Computed values

We ran r2SCAN on Ti5C4O in R-3m and found that its electron-phonon coupling strength is 1.08, its relative contribution of the three lowest phonon branches to λ is 27 %, its superconducting critical temperature Tc is 27 K, its anisotropic Tc is 26 K, its superconducting transition temperature from the McMillan formula is 27 K and its Allen–Dynes Tc is 29 K.
When ErMn2O5 in Pbam is calculated with r2SCAN+U, the heat capacity per unit mass at constant volume and 298 K is 0.410 J/(g K).